GaAs (gallium arsenide) [F-43m, No. 216], Ga-site C at the As core of the vacancy-type Frank partial dislocation, b = 1/3⟨111⟩, ξ = ⟨110⟩, SF plane (111), best core geometry from the search, supercell length 16.0 Å per defect along the line
functional: HSE06 on r²SCAN geometries
remark: the same calculation in r2SCAN missed its lab check in Si; the clean core has a lower form, which was corrected for
Eb to the dislocation (Eb > 0 attractive), EF at midgap, q_core = 0, q_bulk = +1: 1.15 eV
segregation energy to the dislocation for charge state +1, sign chosen so that positive means attraction: 1.04 eV
segregation energy to the dislocation for charge state 0, sign chosen so that positive means attraction: 1.66 eV
segregation energy to the dislocation for charge state -1, sign chosen so that positive means attraction: 1.84 eV

SiC (silicon carbide) [P63mc, No. 186], Ni interstitial at a threading edge dislocation, 4H polytype, b = 1/3⟨11-20⟩, line direction [0001], slip plane (1-100), lowest-energy core found, defect spacing 10.1 Å along the line
functional: HSE06 on r²SCAN geometries
remark: the same calculation in r2SCAN missed its lab check in Si; the clean core has a lower form, which was corrected for; may not be converged with the cell's size; a better reconstructed core would probably bind less
segregation energy to the dislocation for charge state 0, sign chosen so that positive means attraction: 6.37 eV

Si (silicon) [Fd-3m, No. 227], Hf interstitial at the perfect screw (0°) dislocation, Burgers vector 1/2⟨110⟩, line along ⟨110⟩, core structure: glide set, reconstructed with a double period, one defect per 15.4 Å of line
functional: dielectric-dependent r²SCAN hybrid on r²SCAN geometries
remark: the same calculation in r2SCAN missed its lab check
Eb to the dislocation (Eb > 0 attractive), EF at midgap, q_core = 0, q_bulk = +1: 1.71 eV